Simulation summary

Calculations on Ti2TaW6 (C2/m) with r2SCAN meta-GGA yield a reflectance at 450 nm of 53 %, a reflectance at 550 nm of 55 %, a reflectance at 633 nm of 58 % and a reflectance at 650 nm of 59 %.

With r2SCAN meta-GGA, we obtain for ScMgPdCu (F-43m) a reflectance at 450 nm of 38 %, a reflectance at 550 nm of 38 %, a reflectance at 633 nm of 66 % and a reflectance at 650 nm of 72 %.